Simulation summary

| formula | space group | functional | result |
|---|---|---|---|
| InHCl₂ | R-3m | AFQMC | cohesive energy 2.595 eV/atom |
| Ni₂CuPt₃Nb₆ | C2/m | PBEsol | lowest optical phonon frequency at Γ (imaginary shown as negative) 86.35 cm-1 |